DFT results

r2SCAN run on Ni2In-type MnFeGe in No. 194, +1% uniaxial strain along [1-100] finished: magnetic moment per atom = 1.77 μB/atom
SevenNet-l3i5 (machine-learned potential) run on YRu2NiGa4 in No. 166 finished: bulk modulus = 118 GPa